Simulation summary

With r²SCAN, we obtain for S on N's site next to a vacancy of B in BN (space group F-43m) (charge -2) (remark: such values missed their lab check, which had only other elements) an initial-state B 1s BE shift vs. the perfect crystal (avg. of 3 atoms, 2.2 Å from defect center) of -1.54 eV, an initial-state B 1s BE shift vs. the perfect crystal (avg. of 6 atoms, 2.6 Å from defect center) of -1.62 eV and an initial-state B 1s BE shift vs. the perfect crystal (avg. of 3 atoms, 3.1 Å from defect center) of -1.72 eV.